At the PET-OMat-S (machine-learned potential) level, AlIn₂P₂Sb₂Ti in P1, triclinic shows a ΔEf of -0.17 eV atom⁻¹.
At the SevenNet-l3i5 (machine-learned potential) level, LiNSeSr₂ in P4/mmm, tetragonal shows a ΔEf of -1.09 eV atom⁻¹.
At the LDA level, H2InIBr4 in P1 (remark: doubtful: it includes the strain energy of another functional's geometry) shows a ΔEf of -0.70 eV atom⁻¹.
According to r²SCAN, CGeSn₂ in P6₃mc, hexagonal has a ΔEf of 0.65 eV atom⁻¹.
At the SCAN level, Ba₄OTe₃ in Pm-3m, cubic (remark: doubtful: it includes the strain energy of another functional's geometry) shows a ΔEf of -1.90 eV atom⁻¹.
According to PBEsol, F₆InNaRb₂ in Fm-3m, cubic has a ΔEf of -2.76 eV atom⁻¹.
According to r2SCAN+SOC, MoRh in P2₁/m, monoclinic has a ΔEf of -0.19 eV atom⁻¹.
According to optB86b-vdW, NiV₅ in P2/m, monoclinic (remark: doubtful: it includes the strain energy of another functional's geometry) has a ΔEf of -0.07 eV atom⁻¹.